LAK run on AcLaTl2SeS3 (Pm, monoclinic) (remark: doubtful: it includes the strain energy of another functional's geometry) finished: enthalpy of mixing ΔH_mix from the P2/m end members AcLaTl2Se4 and AcLaTl2S4 = -0.329 meV/atom